B-V2O5 (C2/c); DFT-r2SCAN; CBM effective mass 1.40 mₑ
NaMoF4 (P2_1/c); r2SCAN+U; CBM effective mass 2.00 mₑ